First-principles data

| Compound | Space group | System | Method | Remark | Surface energy [J/m²] |
|---|---|---|---|---|---|
| HfNi2B2 | I4/mmm, no. 139 | (114) face, treated as non-magnetic | r²SCAN | - | 2.80 |
| ScNi3Si2 | C2/m, no. 12 | (201) face | r²SCAN | - | 2.05 |
| MgNbN2 | P63/mmc | (10-10) surface | r²SCAN | - | 1.86 |
| Tl2HgSiTe4 | I-42m | (100) surface | r2SCAN+rVV10 | - | 0.30 |
| ordered HgSe0.2S0.8 | R3m, no. 160 | (10-11) face | r2SCAN+rVV10 | - | 0.40 |
| Ag2CdSiO4 | I-4 | (110) surface | r²SCAN | - | 1.00 |
| Ba3As4 | Fdd2, no. 43 | (101) face | r2SCAN+rVV10 | - | 0.59 |
| CaFe2O4-type strontium scandate | - | (100) face | r²SCAN | - | 1.35 |
| AuSeO3 | P-1, no. 2 | (010) face | r²SCAN | - | 0.09 |
| Ba2Sc2O5 | Pbam | (100) surface | r²SCAN | - | 0.94 |
| Ga24ZrGe5O48 | P2/m, no. 10 | (101) face | r²SCAN | - | 0.85 |
| MnNiAl2 | I4/mmm, no. 139 | (112) face | r²SCAN | - | 1.48 |
| magnesium thiochromite | Fd-3m, no. 227 | (111) face | r²SCAN | - | 1.13 |
| Sc6SeS5 | C2/m, no. 12 | (10-1) face | r2SCAN+rVV10 | - | 0.79 |
| Ti2VO4 | Fdd2, no. 43 | (111) face | r2SCAN+U+rVV10 | - | 1.78 |
| Cs2PtAs2 | Cmcm, no. 63 | (110) face | r²SCAN | - | 0.20 |
| SnTe5 | P-3m1 | (01-13) surface | r2SCAN+rVV10 | - | 0.31 |
| La4Nd4O7S4 | Cm | (100) surface | r²SCAN | may be polar | 0.93 |
| copper germanium telluride | Imm2, no. 44 | (112) face | r2SCAN+rVV10 | - | 0.52 |
| La3CoSn7 | Amm2, no. 38 | (115) face, treated as non-magnetic | r2SCAN+rVV10 | - | 0.98 |
| Zr4CuGe | I422, no. 97 | (211) face | r²SCAN | - | 1.78 |
| SrPdSi | P6_3/mmc, no. 194 | (10-12) face | r²SCAN | - | 0.83 |
| Zr8C2O | C2/m | (100) surface | r2SCAN+rVV10 | - | 2.10 |
| Sc3Mg2Tc | P-3m1, no. 164 | (10-11) face | r2SCAN+rVV10 | - | 1.37 |
| Sb4SiSe8 | F-43m, no. 216 | (210) face | r2SCAN+rVV10 | - | 0.27 |
| Zr4Fe2N | Fd-3m, no. 227 | (111) face | r²SCAN | - | 1.97 |
| cryolite-type Na3CuF6 | P2_1/c, no. 14 | (11-1) face | r2SCAN+U+rVV10 | - | 0.75 |
| Zr3TiMo8O32 | C2, no. 5 | (100) face | r²SCAN | - | 0.52 |
| AuZn4 | I4/m, no. 87 | (231) face | r²SCAN | - | 0.70 |
| cerium hexaboride | Pm-3m, no. 221 | (110) face | r²SCAN | - | 1.95 |
| Ho3Ni6Ga2 | Im-3m, no. 229 | (110) face, treated as non-magnetic | r²SCAN | - | 1.51 |
| LiAgTiF6 | P-31c | (10-11) surface | r²SCAN | - | 0.32 |